Calculated properties

Task: estimate the ωB97X-D3(BJ) result for the pre-reactive complex for gas-phase ligand exchange between BBr2CH3 and Al(CH3)3 to form BBr(CH3)2 and Al(CH3)2Br (spin multiplicity 1).
Answer: interatomic distance R(B-Br) for the bond cleaved during the reaction 2.02 angstrom, B–Br Mayer BO (bond cleaved in the reaction) 1.15, interatomic distance R(Al-C) for the bond cleaved during the reaction 2.16 angstrom, Al–C Mayer BO (bond cleaved in the reaction) 0.40, boron–carbon distance for the bond that the reaction forms 1.69 angstrom and B-C MBO (bond formed on reaction) 0.93

Task: estimate the ωB97X-D3(BJ) result for the transition state for the gas-phase ligand-exchange reaction BBr3 + TiCl4 → BBr2Cl + TiBrCl3 (step 1 of the 2-step singlet mechanism).
Answer: interatomic distance R(B-Br) for the bond cleaved during the reaction 1.97 angstrom, B–Br Mayer BO (bond cleaved in the reaction) 1.06, interatomic distance R(Ti-Cl) for the bond cleaved during the reaction 2.27 angstrom, Ti–Cl Mayer BO (bond cleaved in the reaction) 0.90, boron–chlorine distance for the bond that the reaction forms 2.37 angstrom and B-Cl MBO (bond formed on reaction) 0.38

Q: What does ωB97X-D3(BJ) give for the reactant-side complex (gas-phase protolysis, BBr3 + CH3CH(CH3)OH → BBr2OCH(CH3)2 + HBr) (spin multiplicity 1)?
A: The interatomic distance R(B-Br) for the bond cleaved during the reaction is 1.98 angstrom, the B–Br Mayer BO (bond cleaved in the reaction) is 1.18, the interatomic distance R(H-O) for the bond cleaved during the reaction is 0.97 angstrom, the H–O Mayer BO (bond cleaved in the reaction) is 0.89, the boron–oxygen distance for the bond that the reaction forms is 1.57 angstrom and the B-O MBO (bond formed on reaction) is 0.78.

Q: What does ωB97X-D3(BJ) give for the product complex of the gas-phase ligand exchange BBr3 + Al(N(CH3)2)3 → BBr2N(CH3)2 + Al(N(CH3)2)2Br (spin multiplicity 1)?
A: The interatomic distance R(B-Br) for the bond cleaved during the reaction is 3.86 angstrom, the B–Br Mayer BO (bond cleaved in the reaction) is 0.00, the interatomic distance R(Al-N) for the bond cleaved during the reaction is 1.96 angstrom, the Al–N Mayer BO (bond cleaved in the reaction) is 0.64, the boron–nitrogen distance for the bond that the reaction forms is 1.60 angstrom and the B-N MBO (bond formed on reaction) is 0.88.